[DFT-HSE06] regular In-O bond in the near-interface region of Al2O3 on the cation-terminated (001) surface of In0.5Ga0.5As, 0.5 Å into the amorphous Al2O3 from interface 1, the upper cation-terminated (001) face of In0.5Ga0.5As against Al2O3, total charge 0, reaction: among the atoms of In-O + H2, a step that breaks As-In, As-In, Ga-O, In-O and H-H and forms In-O, In-O, Ga-H and O-H (remark: one path at one site in one model; not checked against measurements): energy of the initial state relative to the neutral site alone and H2 in the gas = 0.56 eV